Calculated properties

According to r²SCAN ΔSCF on r²SCAN+rVV10 geometries, a surface Ru atom (bonded to 9 Ru, and to O of the adsorbate; 0.1 Å above the adsorbate-free surface's top heavy atom; one of 5 alike) beside reacted O3 (split into 3 × O (on Ru)) on bare Ru(0001) slab (coverage 0.99 × 10¹⁴ cm⁻²) (remark: other products may be lower) has a Ru 3d5/2 core-level binding energy relative to EF (calibrated against one experimental peak) of 279.96 eV, a Ru 3d5/2 core-level shift with respect to the substrate line of -0.03 eV, a Ru 3d5/2 initial-state shift vs. the substrate line of 0.05 eV and a final-state (screening) contribution to the Ru 3d5/2 binding energy shift from the substrate line of -0.08 eV.
At the PBEsol ΔSCF on r²SCAN+rVV10 geometries level, a Ru atom (bonded to 4 O, and to 2 Al and 2 Ru of the surface) of intact adsorbed RuO4 on pristine RuAl(110) (coverage 1.00 × 10¹⁴ cm⁻²) (remark: its lab check passed, but had no case like this; partly dissociated, with a bond stretched by over 18%; its calibration, in a metal, may not carry over; at best metastable, as a reacted form is lower; less sure for a transition metal in a compound) shows a Ru 3d5/2 core-level binding energy relative to EF (calibrated against one experimental peak) of 279.55 eV.